Computed values

Q: What does SevenNet-l3i5 (machine-learned potential) give for Si7Ge [R3]?
A: The formation energy from the elements is 0.18 eV per atom.

Task: estimate the PBEsol result for Zr$_{\mathrm{Nb}}$ in MoNbO$_{6}$V$_{2}$ [R3] (on 1 of 4 sublattice sites) (remark: doubtful).
Answer: theoretical occupied-unoccupied gap 0.000 eV